First-principles data

[HSE06] CrIn3Tl3Br8 (C2/m): largest unsigned sphere-projected magnetic moment among chromium sites = 3.60 μ_B
[r2SCAN] FeCu3 (P4/mmm): mean Bader charge on iron atoms = 0.28 e, mean Bader charge on copper atoms = -0.09 e
[r²SCAN+rVV10] AlSe (R3m): in-plane (ab) electron effective mass = 0.43 m_e, electron mass parallel to the c-axis = 0.61 m_e
[r2SCAN] Zn2AgPd3Mg3 (P-62m): unsigned quadrupole coupling constant (QCC) of Pd = 97.7 MHz, position of the highest-frequency peak in the palladium NQR spectrum = 28.5 MHz, EFG Vzz (Ag) = 2.59 ×10²¹ V/m², EFG asymmetry parameter η at the Ag site = 0.00, EFG Vzz (Zn) = 1.91 ×10²¹ V/m², EFG asymmetry parameter η at the Zn site = 0.00
[r2SCAN] AlZnON (Pmc2_1): K0 = 162 GPa
[r²SCAN shifted to the HSE06 gap] Rb2(O2)(OH) (Fmmm): index of refraction along a at a wavelength of 589 nm = 1.52, index of refraction along b at a wavelength of 589 nm = 1.56, n (E ∥ c, λ = 589 nm) = 1.66
[r2SCAN] FePaH6 (R-3m): 6d orbital population per Pa atom (occupied states) = 2.5, occupied Pa 6d band center relative to the valence band maximum = -5.32 eV, 5f orbital population per Pa atom (occupied states) = 1.9, occupied Pa 5f band center relative to the valence band maximum = -1.54 eV, 3d orbital population per Fe atom (occupied states) = 7.0, occupied Fe 3d band center relative to the valence band maximum = -2.44 eV
[r2SCAN] In2Mg2Ca3 (Immm): σ_abs/V for a small spherical nanoparticle in water at λ = 400–700 nm = 28 μm²/μm³, σ_abs/V for a small spherical nanoparticle in water at λ = 700–1350 nm = 4.7 μm²/μm³